Simulation summary

formula	symmetry	case	theory	result
Cu₂Ga₄VZr	P4mm, no. 99	+3% uniaxial strain along [100], other dimensions held	r²SCAN	DOS near E_F (about ±0.2 eV) 0.517 states/eV per atom; E(ε) − E(0) 8.398 meV/atom; uniaxial stress (tension positive) 5.740 GPa
Al₅Rh₂Ta	Cm, no. 8	-	TM	DOS near E_F (about ±0.2 eV) 0.333 states/eV per atom
Si5C2Sn3	Cm	+2% uniaxial strain along [010]	PBEsol	DOS near E_F (about ±0.2 eV) 0.201 states/eV per atom
AgNb₄Ru₅	C2/m, no. 12	-	PBEsol	DOS near E_F (about ±0.2 eV) 0.628 states/eV per atom